When S at the asymmetric 52.2° grain boundary (3 -4 0)/(2 -11 10) (Σ75) in fcc Cu (lowest arrangement found, 8.34 solute atoms per nm²) is calculated with LAK + Landauer transport (remark: the same calculation in r2SCAN missed its lab check on pure metals' clean boundaries; the solute changed the boundary's structure; a lower structure may exist), the impurity-induced excess boundary resistance (resistance × area) is 1.507 fΩ m², the area-normalized resistance is 1.71 fΩ m², the ⟨R⟩, average electron reflection probability is 66.6 % and the Landauer G/A is 0.3897 ×10¹⁵ S/m².

When S solute at an asymmetric Σ75 (3 -4 0)/(2 -11 10) boundary (θ = 52.2°) in BCC W (lowest-energy configuration from the search, coverage 2.66 nm⁻²) is calculated with PBEsol + Landauer transport (remark: the same calculation in r2SCAN missed its lab check on pure metals' clean boundaries), the impurity-induced excess boundary resistance (resistance × area) is 0.22 fΩ m², the area-normalized resistance is 1.69 fΩ m², the mean electron reflection probability for incidence from the (3 -4 0) grain is 59.9 %, the mean electron reflection probability for incidence from the (2 -11 10) grain is 60.5 % and the Landauer G/A is 0.3554 ×10¹⁵ S/m².